Formula; System; Theory; Remark; Net spin on all the As atoms [electrons]; Net spin on all the Pt atoms [electrons]; Net spin on all the Si atoms [electrons]
Si; complex of substitutional Pt and substitutional As (Pt_Si–As_Si), net charge -1, S = 1 spin state, roughly trigonal (C_3v); r2SCAN on HSE06 geometries; "the ground state is unsure; sensitive to the k-mesh"; 0.02; 0.43; 1.55